Calculated properties

Crystal	Symmetry	Case	Functional	Remark	Result	measured
B2CTe	R3m, No. 160	-	rev-vdW-DF2	-	formation energy 0.8 eV per atom	-
BaCaTi2O6	P4mm	neutral Ti vacancy (5-fold site), 30-atom cell	PBE	doubtful: the moment doesn't fit the electron count, so bands are partly filled on this k-mesh	net spin moment of the cell 3.84 μB; largest spin moment on one atom 0.907 μB	-
hexagonal iron monoselenide	P63/mmc, No. 194	arsenic at the selenium position, 12.5% As doping	PBE	-	lattice constant a 3.811 Å; lattice constant c 5.001 Å; mean distance from the doped site to its 6 nearest neighbours 2.511 Å; change in volume per atom -1.281 %	-
SnGe3O8	P2/m	-	PBE	-	formation energy -1.6 eV per atom	-
ordered InSe0.625S0.375	-	sheet	PBE	-	lattice constant a 4.008 Å; lattice constant b 13.87 Å; mean distance to the nearest neighbour 2.604 Å; height between the outermost atoms 5.481 Å; mean distance from In to its 4 nearest neighbours 2.674 Å	-
thallium(I) metavanadate (TlVO3)	Pbcm, No. 57	hydrogen at the oxygen position (site 3 of 3), 1 of 24 replaced	LDA	-	net spin moment of the cell 1 μB; largest spin moment on one atom 0.907 μB	-
orthorhombic tridymite (silicon(IV) oxide)	C2221, No. 20	neutral silicon vacancy, 36-atom supercell	PBEsol	-	mean outward shift of the defect site's first shell of neighbours -0.236 Å; largest shift of a host atom 0.979 Å	-
CoCu(10-10) slab	P-3m1, No. 164	8.6 Å thick	LDA	-	magnetic moment 0.8 μB per atom	-
ordered Sc0.75Al0.25N	C2/m, No. 12	-	LDA	-	calculated widest gap near the Fermi level 0.204 eV; calculated gap between filled and empty levels 0.204 eV	-
Heusler NbRu2Al	-	titanium at the niobium position, 1 of 8 replaced	r2SCAN	doubtful	density of states within about 0.4 eV of the Fermi level 0.154 states/eV per atom	-
CuInSe2	R3m	(11-20) surface, 4.1 Å film	PBEsol	-	electron affinity 4.0 eV	CuInSe2 (chalcopyrite, I-42d): electron affinity = 4.48 eV
InGaSeTe	P3m1	sheet, 1 layer	PBE+D3(BJ)	-	mean distance to the nearest neighbour 2.648 Å; height between the outermost atoms 5.203 Å; lattice constant a 4.054 Å	-
CdInGaSe4	I-4, No. 82	-	PBE	-	density 5.121 g/cm³; mean distance to the nearest neighbour 2.518 Å; lattice constant a 5.861 Å; lattice constant c 11.57 Å; mean distance from Ga to its 4 nearest neighbours 2.458 Å; mean distance from In to its 4 nearest neighbours 2.642 Å	-
aluminum orthoniobate (AlNbO4)	I-4m2, No. 119	neutral interstitial oxygen, relative to the pure elements, supercell of 30 atoms	BLYP	doubtful: it includes the strain energy of another functional's geometry	formation energy 1.8 eV	-
ilmenite-type magnesium metastannate	R-3, No. 148	tantalum at the tin position, 1 of 8 replaced	PW91	doubtful: it includes the strain energy of another functional's geometry	substitution energy -2.6 eV	-
Co2NiSi6	Immm, No. 71	copper at the cobalt position, 12.5% Cu doping	PBE	-	density of states within about 0.4 eV of the Fermi level 0.204 states/eV per atom	-
Ba2FeTaO6	P4/mmm	-	PBEsol	doubtful: the average over energy may be far from the value at the Fermi level itself, and can even change the other way	density of states within about 0.4 eV of the Fermi level 0.168 states/eV per atom; spin polarisation near the Fermi level -49.30 %	-
AlBP2	P3m1	-	HSE06@PBE	-	calculated band gap 1.1 eV	-
Ta2PdS6	C2/m, No. 12	neutral palladium on the sulfur site (site 3 of 3), 27-atom supercell	r2SCAN+rVV10	-	density of states within about 0.4 eV of the Fermi level 0.106 states/eV per atom	-
ordered Zn0.5Hg0.5Te	R3m, No. 160	-	r2SCAN+rVV10	-	formation energy -0.3 eV per atom	-
MgCuP	Pnma, No. 62	neutral phosphorus vacancy, relative to the pure elements, supercell of 24 atoms	PBEsol	-	formation energy 2.5 eV	-
Ni3Fe	-	(111) film, thickness t ≈ 8 Å	PBEsol	-	lattice constant a 4.933 Å; mean distance to the nearest neighbour 2.414 Å; height between the outermost atoms 5.972 Å	-
cadmium silicon diarsenide (CdSiAs2)	R3m, No. 160	(11-20) face, 8.2 Å thick	PBE	-	calculated band gap 0.3 eV	bulk CdSiAs2 (chalcopyrite, I-42d): band gap = 1.55 eV (at Γ)
Ti3CN2	Immm, No. 71	neutral titanium vacancy (site 2 of 2), relative to the pure elements, supercell of 30 atoms	PBEsol	-	formation energy 5.2 eV	-